Calculated properties

Within HISS, C on Si's site with added H near the interface of nitrided SiO2 on the polar faces of 4H-SiC (0.7 Å into the 4H-SiC from interface 1 (4H-SiC Si face (0001), SiO2 nitrided)) (remark: one site in one model; not checked against measurements) is found to have an Eb(H) at constant q = -1 (vs. free H atom, Eb > 0 means bound) of 3.60 eV and a H binding energy Eb (free-atom reference, positive if bound, EF at the 4H-SiC CBM) of 3.55 eV.
Within PBEsol, the band of the symmetric Ti-O stretch of O bonded to three Ru and Ti (mixed with the Ru-O stretch of O bonded to three Ru and Ti; one mode per cell) at the reacting site after the step TiCl4 → TiCl3* + Cl* on Ru(0001), with a quarter layer of O in hcp hollows (2×2) (1.0 nm² cell) (remark: not checked against measurements; the product may have lower forms) is found to have an absolute IR intensity A per cell (E-field perpendicular to the surface) of 56 km/mol.
Within r2SCAN, F_Te in zinc-blende cadmium telluride in F-43m, no. 216 (defect charge of +1) (remark: such values missed their lab check, which had only other elements) is found to have an initial-state Cd 3d core-level shift (CLS) in binding energy vs. pristine bulk, mean over 2 atoms 2.2 Å from the defect centre of 0.06 eV, an initial-state Te 3d core-level shift (CLS) in binding energy vs. pristine bulk, mean over 4 atoms 4.0 Å from the defect centre of 0.20 eV, an initial-state Cd 3d core-level shift (CLS) in binding energy vs. pristine bulk, mean over 2 atoms 4.1 Å from the defect centre of 0.62 eV, an initial-state Te 3d core-level shift (CLS) in binding energy vs. pristine bulk, mean over 2 atoms 4.5 Å from the defect centre of 0.29 eV, an initial-state Cd 3d core-level shift (CLS) in binding energy vs. pristine bulk, mean over 2 atoms 4.7 Å from the defect centre of 0.16 eV and an initial-state Te 3d core-level shift (CLS) in binding energy vs. pristine bulk, mean over 2 atoms 4.8 Å from the defect centre of 0.35 eV.
Vanadium (V, which isn't a vacancy) on Y's site in cubic Y2O3 in Ia-3 (on the Y site with 6 O neighbours at a mean 2.28 Å, net spin 1 μB at charge +1 and 2 μB at charge 0) was studied in r2SCAN (remark: a real capture probably passes through an excited state; from an extrapolated curve; such barriers missed their lab check, and real ones can be far lower), where its classical electron trapping barrier from configuration-coordinate potential energy curves, defect charge +1 before capture equals 0.47 eV.
Randomly placed Rh atoms on Ni sites in NiSi in Pnma (3.1 per 100 lattice sites, or 6% of the Ni sites, atoms at rest, averaged over directions) was studied in LDA + Kubo-Greenwood on PBEsol geometries (remark: the extrapolation to zero broadening is over 20% unsure), where its ρ0 equals 10.4 μΩ-cm and its residual resistivity per unit defect concentration equals 3.3 μΩ cm per % of sites.
An In atom (bonded to 5 O; 3.88 Å from the defect) at an O vacancy holding one H (charge +1; as H on metal; the missing O was bonded to 1 In and 2 Zn; nearest metals Zn at 1.9 Å, In at 1.9 Å, Zn at 2.4 Å, In at 3.4 Å and In at 3.5 Å) in In-Zn-O in the amorphous phase (In:Zn at. ratio 2:1) was studied in LAK on r2SCAN geometries (remark: such values missed their lab check, which had only other elements; a learned potential made the glass), where its ¹¹⁵In quadrupolar coupling constant C_Q equals -201 MHz.
An O atom (bonded to 2 Ga and 1 Zn; 3.07 Å from the defect) at interstitial H (charge -1; as a hydroxyl; nearest metals Zn at 2.5 Å, Ga at 2.5 Å, Ga at 2.6 Å, Zn at 2.9 Å and Ga at 3.1 Å) in amorphous In-Ga-Zn oxide (In:Ga:Zn = 1:2:1) was studied in HSE06 on r2SCAN geometries (remark: such values missed their lab check; a learned potential made the glass; it may ionize in a larger cell; metals trap two of the electrons, and in HSE06 such forms are almost never as stable as charge +1; includes a lasting rearrangement of the glass), where its ¹⁷O quadrupolar coupling constant C_Q equals 6.69 MHz.
Within PBE0-D3(BJ) on r2SCAN+rVV10 geometries, one H2O molecule in x = 1.75 composition of a-SiOₓ modeled by Si40O70 (at one cell's bottleneck, in a ring of 10 Si and 9 O atoms, centred 2.03 Å from the nearest atom of the undisturbed glass, closest contact H to O 1.68 Å) (remark: not checked against measurements; the glass is a bond-switching model) is found to have a permeation barrier (highest point on the lowest-barrier path through the glass, relative to the free gas) of 0.38 eV and an overall diffusion barrier along the optimal minimum-energy path (MEP) through the glass, referenced to the lowest-energy site of 0.80 eV.
the formation of solid molybdenum from Mo(CH2CHCHCH2)3(g) and 3 H2(g) with release of 6 C2H4(g) was studied in rev-vdW-DF2 (remark: this method missed its lab check, putting depositions too far uphill), where its electronic energy change of the reaction, ΔE equals 0.21 eV, its ΔrG at 200 °C, pi = 1 bar for every gas equals -1.81 eV, its ΔrG at 300 °C, pi = 1 bar for every gas equals -2.28 eV and its ΔrG at 400 °C, pi = 1 bar for every gas equals -2.73 eV.
Within DD-r2SCAN, Tc on Ti's site in tetragonal SrTiO3 in I4/mcm (net spin 1 μB at charge +2 and 2 μB at charge +1) (remark: depends on the cell's size; may include a distortion of the host itself; such values missed their lab check) is found to have a luminescence band width at 0 K for capture of an electron by the defect with charge +2 of 0.51 eV and a PL band width W(0 K) for hole capture by the +1 state of 0.49 eV.
An O atom (of a hydroxyl; neighbours Ga at 1.89 Å (which has 4 O), Ga at 2.00 Å (4 O); H at 1.035 Å; 1.03 Å from the defect) at an O vacancy holding two H (charge +2; as one H on metal and a hydroxyl; the missing O was bonded to 3 Ga; nearest metals Ga at 1.8 Å, Ga at 1.8 Å, Ga at 2.3 Å, Ga at 2.9 Å and Ga at 3.3 Å) in Ga2O3 in the amorphous phase was studied in HSE06 ΔSCF on r2SCAN geometries (remark: a learned potential made the glass; without the cell's charged background, about 0.2 eV higher per unit of positive charge), where its core-electron binding energy shift ΔCEBE of O 1s from the O mean in the defect-free film equals 0.74 eV.
Within r2SCAN, an O atom (bonded to 1 In and 3 Zn; 3.49 Å from the defect) at interstitial H (charge -1; as H on metal; nearest metals Zn at 1.6 Å, Zn at 1.7 Å, In at 3.0 Å, Zn at 3.0 Å and In at 3.1 Å) in In-Zn-O in the amorphous phase (In:Zn at. ratio 1:3) (remark: such values missed their lab check; a learned potential made the glass; the structure isn't a minimum in HSE06; usually not the lowest form at this charge) is found to have a ¹⁷O quadrupolar coupling constant C_Q of 3.05 MHz and an electric-field-gradient (EFG) asymmetry η of 0.59.
Within TASK, an O vacancy near the interface of HfO2/SiO2 on Si(001) (model 2) (1.1 Å into the amorphous HfO2 from interface 3, the second SiO2/HfO2 interface, bonded to 2 hafnium and 1 silicon atoms) (remark: one site in one model; includes a wider rearrangement of the stack; not converged with the cell's size; a lower structure may be missing; the same calculation in HSE06 missed its lab check) is found to have a thermodynamic transition level ε(+2/0) relative to the Si valence band maximum of 0.58 eV.
OH on an otherwise clean Cu(110) surface (molecularly adsorbed at 0.93 per nm²) was studied in rev-vdW-DF2, where its shortest bond length between an O atom of the adsorbate and an Cu atom of the surface equals 1.95 angstrom.
Within binary-encounter-Bethe (BEB) theory on G0W0 levels//ωB97X-D3(BJ), gaseous Ge(NCO)4 (name: tetrakis(isocyanato)germane) (remark: not checked against measurements) is found to have an electron-impact TICS at 12 eV of 0.0266 Å², an electron-impact TICS at 15 eV of 1.28 Å², an electron-impact TICS at 20 eV of 4.52 Å², an electron-impact TICS at 30 eV of 10.8 Å², an electron-impact TICS at 50 eV of 17.2 Å² and an electron-impact TICS at 70 eV of 19.4 Å².
the oxidative addition IrH(PF3)3(g) + SiH4(g) → IrH2(SiH3)(PF3)3(g) was studied in r2SCAN-D4//ωB97X-D3(BJ) (remark: the same calculation in ωB97M-V missed its lab check on transition metals' reaction enthalpies), where its ΔH of reaction at 298 K equals -153.2 kJ mol⁻¹.
Within PBEsol ΔSCF on r2SCAN+rVV10 geometries, a Ti atom (bonded to 4 O, and to 3 O of the surface) of intact adsorbed Ti(OMe)4 on clean α-Al2O3(0001) slab (adsorbed at a surface density of 0.73 × 10¹⁴ per cm²) (remark: its lab check passed, but had no case like this; its calibration, in a metal, may not carry over; less sure, as electrons probably drifted into a level that the hole pulls down; less sure for a transition metal in a compound) is found to have a binding energy Eb of the titanium 2p3/2 level with respect to the vacuum level of the surface without adsorbates (calibrated to one measured line) of 463.05 eV.
Rh_i in baddeleyite-type hafnia (charge 0, spin 1/2, about C1 symmetry, nucleus: Hf with 7 O at 2.04 to 2.24 Å, 4.05 Å from the atom with the most spin) was studied in PBEsol on HSE06 geometries (remark: this charge is never the stable one), where its ∫(ρ↑ − ρ↓) dV over the atom's Voronoi cell equals 0.008 electrons.
Within rev-vdW-DF2, the reaction Ni(CH2CHCH2)2* → Ni(CH2CHCH2)(CH2CHCH)* + H* on Al/Ni-terminated NiAl(110) precovered with 5.3 C2H5 per nm² (0.94 nm² cell) (remark: this method missed its lab check on clean surfaces' barriers; the layer has a lower arrangement that the search missed; the layer rearranges into a higher form than its reference, and a lower one may exist) is found to have an intrinsic activation energy of the surface step, from the adsorbed reactant of 1.67 eV and an energy of the activated complex relative to the reactant in the gas phase of 1.20 eV.
a supported Nb_4 cluster on bare GaN(10-10) (lowest-energy structure found, unreacted with the surface) was studied in PBEsol (remark: the same calculation in r2SCAN+rVV10 missed its lab check; the intact adatom is only metastable; the flat form isn't level), where its energy released per atom when isolated adatoms aggregate into the cluster (positive if exothermic) equals 0.58 eV and its energy cost of splitting off one atom as an isolated adatom equals 0.99 eV.
Within r2SCAN, S_N in 2H-aluminum nitride (total spin moment of 0 μB in the +1 charge state and 1 μB in the 0 charge state) (remark: such values missed their lab check) is found to have a structural relaxation energy of the q = +1 state from the atomic positions of the q = 0 state of 1.40 eV, a Huang–Rhys factor in charge state +1, starting from the geometry of charge state 0 of 24, an effective vibrational quantum ħΩ at charge +1 along the generalized coordinate Q between charge states +1 and 0 of 53 meV, an effective vibrational quantum ħΩ at charge 0 along the generalized coordinate Q between charge states +1 and 0 of 54 meV and a PL band width W(0 K) for hole capture by the 0 state of 0.69 eV.
Within r2SCAN+rVV10, the reaction Hf-O + HCl → Hf-Cl + H-O of one molecule with one Hf-O bond in HfAl2O5 glass (at one 3.89 Å bond picked for a low transition state and for a low product, with the attacked Hf bonded to 6 O, and the leaving O to 1 Al and 2 Hf at angles of 64°, 67° and 134° to the bond, before the molecule comes) (remark: a learned potential made the glass) is found to have a net charge on the attacked Hf by Bader partitioning of 2.59 e and a Bader charge q(O) of the leaving atom of -1.45 e.
An F atom (in F4W; bonded to W, and to Zr of the surface; F-W 2.18 Å, F-surface Zr 2.10 Å) of the adsorbed product of the step WF5* → WF4* + F* (earlier: WF6 dissociates at its bond to F) on clean m-ZrO2(-111) (adsorbed at a surface density of 0.75 × 10¹⁴ per cm²) was studied in PBEsol ΔSCF on r2SCAN+rVV10 geometries (remark: its lab check passed, but had no case like this; the product may have lower forms), where its binding energy Eb of the fluorine 1s level with respect to the vacuum level of the surface without adsorbates (calibrated to one measured line) equals 689.77 eV.
An O atom (bonded to 3 In and 1 Zn; 3.14 Å from the defect) at an O vacancy (charge 0; the missing O was bonded to 3 In; nearest metals In at 1.7 Å, In at 1.9 Å, In at 2.0 Å, In at 3.6 Å and Zn at 3.7 Å) in a-InGaZnO (In:Ga:Zn = 3:1:1) was studied in r2SCAN (remark: such values missed their lab check; a learned potential made the glass), where its ¹⁷O quadrupolar coupling constant C_Q equals 1.61 MHz and its electric-field-gradient (EFG) asymmetry η equals 0.53.